{"compound": "(V_N + 2H) defect near the interface of Al2O3 with the Al0.25Ga0.75N(0001) substrate", "system": "1.5 Å into the Al0.25Ga0.75N from its (0001) gallium-face interface with Al2O3 (interface 1)", "method": "r2SCAN", "remark": "one site in one model; its depth differs with its charge; this method missed its lab check", "O-H bond length (charge state +3) [Å]": 0.969, "harmonic O-H stretch wavenumber (charge state +3) [cm-1]": 3650, "anharmonic O-H stretch wavenumber (charge state +3) [cm-1]": 3454, "harmonic O-D stretch wavenumber (charge state +3) [cm-1]": 2657, "anharmonic O-D stretch wavenumber (charge state +3) [cm-1]": 2553}
{"compound": "In dangling bond (backed by two As and two O) with added OH near the interface of Al2O3 on In-terminated InAs(001)", "system": "1.0 Å into the InAs from interface 1, its upper cation-terminated (001) face against Al2O3", "method": "r2SCAN", "remark": "one site in one model; the passivant also bonds to other atoms; this method missed its lab check", "O-H bond length (charge state 0) [Å]": 0.965, "harmonic O-H stretch wavenumber (charge state 0) [cm-1]": 3729, "anharmonic O-H stretch wavenumber (charge state 0) [cm-1]": 3539, "harmonic O-D stretch wavenumber (charge state 0) [cm-1]": 2715, "anharmonic O-D stretch wavenumber (charge state 0) [cm-1]": 2613}